VBi3 [Pnma] by r2SCAN+rVV10 → net moment 0.00 μB/atom
Ba5Pb2Te4 [R-3m] by optB86b-vdW → volume 41.3 Å³/atom
NiN2O2F4 [C2/m] by r2SCAN+rVV10 → energy above competing phases 29 meV/atom
BiTi2O6 [C2/c] by r2SCAN+rVV10 → energy of formation -2.63 eV/atom
CoGaGeO5 [Cc] by r2SCAN+U → density 6.34 g/cm³, energy above competing phases 55 meV/atom
In3Mo8O8 [P6_3/m] by DFT (r2SCAN) → volume 14.1 Å³/atom
Cs12CrAs14O4I4 [P1], without spin polarization by r2SCAN+rVV10 → theoretical least direct gap 0.31 eV
BaMo2O7 [Cc] by DFT (r2SCAN) → energy of formation -2.46 eV/atom
CuZnVO4 [I212121] by r2SCAN+U+rVV10 → energy of formation -1.77 eV/atom
Heusler Co2TiSi, double counting: fixed, kelvin: 600 by r2SCAN+DMFT at 600 K with a fixed double counting, paramagnetic → paramagnet's gap by DMFT 0.0 eV
Y2MgCo5Ni4 [Cm] by DFT (r2SCAN) → energy of formation -0.17 eV/atom
CrTh2N4 [I4/mmm] by PBEsol+DMFT at 600 K → magnetic ions' share of the states at the poorer edge of the gap by DMFT, taken as 0 if there is no gap or a wide band sets it 0.00 %
AgCdCr2V2Se8 [Imm2] by r2SCAN+rVV10 → volume 21.9 Å³/atom
CoSbF6 [R-3] by r2SCAN+U+rVV10 → largest atomic moment 2.65 μB, magnetisation 0.00 T, lead of parallel spins over the best other order -13 meV per magnetic atom
Sc3Sn4B [P-1] by DFT (r2SCAN) → energy of formation -0.51 eV/atom
Rh2WO6(210) surface [P4_2/mnm] by r2SCAN+rVV10 → surface energy 1.85 J/m2
Sc2RhIr4AlB2 [P4/mbm] by DFT (r2SCAN) → density 12.73 g/cm³, energy above competing phases -4 meV/atom, cohesive energy 6.81 eV/atom, states at Fermi level 0.15 per eV per atom
Ba3IrO5 [I4/mmm] by DFT (r2SCAN) → energy of formation -2.21 eV/atom
NiZn2Al [P2_1/m] by DFT (r2SCAN) → theoretical band gap 0.00 eV
Tl2MoO6 [P2/c] by DFT (r2SCAN) → theoretical band gap 1.72 eV
Ag3Sn5Bi2 [P4/mmm] by r2SCAN+rVV10 → net moment 0.00 μB/atom
MgNiFeGaO5 [Cm] by r2SCAN+U → bulk modulus 105 GPa
PdHf2O5 [P1] by DFT (r2SCAN) → net moment 0.00 μB/atom
LiSr3RuO6 [R-3c] by DFT (r2SCAN) → energy of formation -2.46 eV/atom